DFT results

compound, space group, system, theory, remark, computed E_g [eV]
trigonal scandium oxysulfide, #164, -, LDA, -, 1.85
orthorhombic CdMg2Se2Te, #36, -, TASK, -, 3.73
trigonal C3Si2Ta, #156, "+2% uniaxial strain along [0001], other dimensions held", HSEsol, -, 0.00
orthorhombic ordered Ba0.5Sr0.5NiRuGe2, #21, -, HSE, -, 0.00
half-Heusler AsHfRh, -, -, M08-HX, -, 3.25
orthorhombic Cd2Pb3S3Se2, #44, on the lattice of Cd2Hg3S3Se2, HSE, -, 0.96
tetragonal ordered Mg0.2Zn0.8S0.2Se0.8, #119, +2% uniaxial strain along [001], DD-r²SCANH, -, 3.16
VP2, C2/m, on the lattice of WP2, BEEF-vdW, -, 0.00
rhombohedral Al5As6In2Sb, #160, -0.75% biaxial strain in the (0001) plane, sX-LDA, doubtful: the gap is so narrow that the bands may be crossed or inverted, 0.02
orthorhombic ordered Si0.5Ge0.125Sn0.375, #25, -, HSE, -, 0.36
HfSn2O6, Cm, -, HSE, -, 3.72
orthorhombic Al2GaN4Y, #25, -, DD-r²SCANH, -, 3.54
monoclinic Pb3S5SeSn3, #8, -, PBE0, -, 1.26
rhombohedral ordered Al0.6Ga0.4As, #160, -, GGA-PBEsol, -, 0.95
orthorhombic ordered Ba0.5Sr0.5GaSi, #25, -, HSE, -, 0.00
CaPb2SnTe4, P4/mmm, -, r²SCAN+rVV10, -, 0.92